{"compound": "B4P3N", "system": "sheet", "method": "LDA", "remark": "doubtful: the cell and its end members may not have kept one structure", "mixing energy relative to isostructural BN and BP sheets [meV atom⁻¹]": 261.3}
{"compound": "B2PN", "system": "sheet", "method": "GGA-PBEsol", "remark": "doubtful: the cell and its end members may not have kept one structure", "mixing energy relative to isostructural BN and BP sheets [meV atom⁻¹]": 401.6}